DFT results

Ca6MnN5 (space group P63/mcm)
functional: r2SCAN
Ca RMS displacement per axis at 298 K: 0.088 Å
Mn RMS displacement per axis at 298 K: 0.069 Å
N RMS displacement per axis at 298 K: 0.093 Å

TeS (space group No. 1)
functional: r²SCAN+rVV10
remark: without LO-TO splitting
ω_max(Γ): 421 cm^-1

Hf3B4 (space group No. 71)
functional: PBEsol+SOC
room-temperature resistivity: 17 μΩ cm

BaZnBO3F (space group No. 174), B 1s level
functional: HSE06
electron binding energy with the valence band edge E_v taken as zero: 187.97 eV

PdSnF6 (space group R-3)
functional: r2SCAN
remark: without LO-TO splitting
ω_max(Γ): 592 cm^-1

CaBaGeO4 (space group No. 11), p-type transport
functional: HSE06+SOC
thermopower at room temperature for a doping level of 1e+18 cm⁻³: 710 μV K⁻¹
thermopower at room temperature for a doping level of 1e+19 cm⁻³: 511 μV K⁻¹
thermopower at room temperature for a doping level of 1e+20 cm⁻³: 313 μV K⁻¹
thermopower at room temperature for a doping level of 1e+21 cm⁻³: 115 μV K⁻¹

calcia (CaO) (space group No. 194), at T = 300 K
functional: r2SCAN
median mean free path Λ of thermal energy carriers: 15 nm
median speed of heat-carrying phonons: 4.2 km s⁻¹
κ-weighted median phonon relaxation time: 3.6 ps

VTiY2O6 (space group No. 14)
functional: r²SCAN+U
rms displacement of Y along the a axis at 298 K: 0.071 Å
root-mean-square displacement of yttrium atoms along b at 298 K: 0.063 Å
rms displacement of Y along c at 298 K: 0.074 Å
rms displacement of Ti along the a axis at 298 K: 0.062 Å
root-mean-square displacement of titanium atoms along b at 298 K: 0.061 Å
rms displacement of Ti along c at 298 K: 0.062 Å